Calculated properties

* aluminium niobate (AlNbO4) in F-43m: PBEsol+U shear modulus (Hill average) 20.56 GPa, Young's modulus (Hill average) 57.52 GPa, elastic constant C11 112.7 GPa, elastic constant C12 86.40 GPa, elastic constant C44 27.71 GPa
* ZrIrRhNi in Pmmm: SevenNet-l3i5 (machine-learned potential) shear modulus (Hill average) 62.32 GPa, Young's modulus (Hill average) 168.6 GPa, Poisson's ratio (Hill average) 0.353, longitudinal speed of sound in a polycrystal 4.741 km/s, transverse speed of sound in a polycrystal 2.261 km/s, elastic Debye temperature 305.9 K
* BaNi2Cd in R-3m: PET-OMat-S (machine-learned potential) shear modulus (Hill average) 18.42 GPa, Young's modulus (Hill average) 49.52 GPa, elastic constant C11 108.5 GPa, elastic constant C12 71.27 GPa, elastic constant C13 18.09 GPa, elastic constant C33 74.26 GPa
* Mg2ZnC3N6 in C2/m: PET-OMat-S (machine-learned potential) shear modulus (Hill average) 29.24 GPa, Young's modulus (Hill average) 79.42 GPa, highest zone-centre vibration of the computed cell 2098 cm⁻¹, energy of mixing from MgCN2 and ZnCN2 in the R-3m structure -0.124 meV/atom, Poisson's ratio (Hill average) 0.358, longitudinal speed of sound in a polycrystal 6.743 km/s
* NaPt2S3 in R-3m: vdW-DF2 shear modulus (Hill average) 15.51 GPa, Young's modulus (Hill average) 41.17 GPa, elastic constant C11 94.43 GPa, elastic constant C12 33.10 GPa, elastic constant C13 22.20 GPa
* WTiSn2S8 in C2/m: PET-MAD-S 1.6 (machine-learned potential) shear modulus (Hill average) 26.84 GPa, Young's modulus (Hill average) 65.72 GPa, Poisson's ratio (Hill average) 0.225, longitudinal speed of sound in a polycrystal 4.102 km/s, transverse speed of sound in a polycrystal 2.445 km/s, elastic Debye temperature 286.0 K
* Hg4SeTe3 in Amm2: Stillinger-Weber (force field) shear modulus (Hill average) 15.22 GPa, Young's modulus (Hill average) 40.96 GPa, Poisson's ratio (Hill average) 0.346, longitudinal speed of sound in a polycrystal 2.819 km/s, transverse speed of sound in a polycrystal 1.368 km/s, elastic Debye temperature 143.7 K
* MgHgZnSe3 in P3m1: Hartree-Fock shear modulus (Hill average) 22.50 GPa, Young's modulus (Hill average) 58.88 GPa, elastic constant C11 85.90 GPa, elastic constant C12 36.06 GPa, elastic constant C13 30.47 GPa
* Al4As3Bi in P-43m: GGA-PBEsol shear modulus (Hill average) 33.97 GPa, Young's modulus (Hill average) 86.38 GPa, elastic constant C11 93.91 GPa, elastic constant C12 47.49 GPa, elastic constant C44 43.85 GPa
* Ca4SrO5 in I4/m: rigid-ion Morse (force field) shear modulus (Hill average) 59.28 GPa, Young's modulus (Hill average) 150.3 GPa, elastic constant C11 220.3 GPa, elastic constant C12 63.51 GPa, elastic constant C13 41.36 GPa, elastic constant C33 239.1 GPa
* Rb5LiO6 in Imm2: GGA-PBEsol shear modulus (Hill average) 8.54 GPa, Young's modulus (Hill average) 22.95 GPa, highest zone-centre vibration of the computed cell 870.8 cm⁻¹, Poisson's ratio (Hill average) 0.344, longitudinal speed of sound in a polycrystal 3.176 km/s, transverse speed of sound in a polycrystal 1.547 km/s
* MgHg2O3 in Pmm2: GGA-PBEsol shear modulus (Hill average) 9.48 GPa, Young's modulus (Hill average) 27.51 GPa, Poisson's ratio (Hill average) 0.451, longitudinal speed of sound in a polycrystal 3.515 km/s, transverse speed of sound in a polycrystal 1.049 km/s, elastic Debye temperature 143.7 K
* InAl2BAs4 in R3m: MACE-MPA-0 (machine-learned potential) shear modulus (Hill average) 26.91 GPa, Young's modulus (Hill average) 71.70 GPa, elastic constant C11 113.8 GPa, elastic constant C12 55.95 GPa, elastic constant C13 44.11 GPa, elastic constant C33 126.0 GPa
* GeSSe in P21/c: PET-OMAD-S+D3(BJ) (machine-learned potential) shear modulus (Hill average) 13.07 GPa, Young's modulus (Hill average) 32.76 GPa, highest zone-centre vibration of the computed cell 407.6 cm⁻¹, Poisson's ratio (Hill average) 0.254
* BaO4 in C2/c: MACE-MPA-0 (machine-learned potential) shear modulus (Hill average) 18.46 GPa, Young's modulus (Hill average) 49.45 GPa, Poisson's ratio (Hill average) 0.339, longitudinal speed of sound in a polycrystal 4.138 km/s, transverse speed of sound in a polycrystal 2.042 km/s, elastic Debye temperature 276.1 K
* HgZn5Se2Te4 in P3m1: PET-OMAD-S (machine-learned potential) shear modulus (Hill average) 21.19 GPa, Young's modulus (Hill average) 55.76 GPa, elastic constant C11 79.03 GPa, elastic constant C12 38.54 GPa, elastic constant C13 30.48 GPa, elastic constant C33 96.59 GPa